DFT results

- near-interfacial O_i defect in a SiO<sub>2</sub>/Si<sub>3</sub>N<sub>4</sub> stack, within amorphous SiO<sub>2</sub>, 0.5 Å off interface 2, attached to 2 Si in charge state q = +2, to 2 Si in charge state q = -2: HSE06 hybrid DFT (remark: one site in one model; includes a wider rearrangement of the stack; the defect moves or rebonds away from this site; not converged with the cell's size; this method missed its lab check; includes rebonding) vertical level above valence band of amorphous Si3N4 (charge +2 to +1) 1.95 eV, relaxation energy after the vertical transition (charge +2 to +1) 1.79 eV, mass-weighted displacement ΔQ between the charge states (+2/+1) 7.4 amu^½ Å
- the reaction AlH2I* → AlH2* + I* on Al/Cu-terminated η2-CuAl(001) (axes b < c < a): rev-vdW-DF2 (remark: this method missed its lab check) activation barrier from the adsorbed reactant 0.09 eV, energy of the transition state relative to the gas-phase reactant -2.12 eV
- RuTi (Pm-3m, No. 221), vacancy-mediated Sn diffusion, substituting for Ru, as a complex with a vacant Ru site: optB86b-vdW on r²SCAN geometries (remark: not checked against measurements; a structure wasn't relaxed in its final electronic state; an upper bound; activation energies built on it missed their lab check) migration barrier (in all three dimensions) 3.96 eV, top of the highest hop in which the guest moves (above the lowest guest-vacancy pair) 1.29 eV
- a shorted capacitor of polar (Pca21) Hf0.5Zr0.5O2 (001) between Si-ended CoSi2(001) electrodes, 8 cation planes thick, ordered alloy, fluorite-type CoSi2 strained to fit the film, abrupt single-domain model, polarization counted from cubic fluorite, with 1/2 N added for each outermost cation at its top interface, polarized away from the top interface: PBEsol on r²SCAN+rVV10 geometries (remark: not checked against measurements; the electrode is strained by up to 5.1%; includes any change in the interface's reconstruction) energy change from the stoichiometric interface (relative to N2 at 0 K, uncorrected) -1.65 eV per N added